Cu4ZnCoPb2Se8 (Amm2) / DFT (r2SCAN) (remark: doubtful: it includes the strain energy of another functional's geometry) / ΔH_mix relative to Cu2CoPbSe4 (I-42m) and Cu2ZnPbSe4 (I-42m) 2.099 meV atom⁻¹